Sn4CuAu3 (P-3m1) by PBE (remark: doubtful: the cell and its end members may not have kept one structure) → energy of mixing from SnCu and SnAu in the P63/mmc structure -8.586 meV/atom